Computed values

| compound | space group | case | method | remark | surface energy σ [J/m^2] |
|---|---|---|---|---|---|
| RuBe7Ge8As16 | P1, No. 1 | (001)-oriented surface | r²SCAN | may be polar | 0.8 |